Simulation summary

Compound  Symmetry  Functional  Electronic dielectric permittivity ε_el (r2SCAN meta-GGA)
CsLiBeTe₂  Cmme  r2SCAN meta-GGA  4.88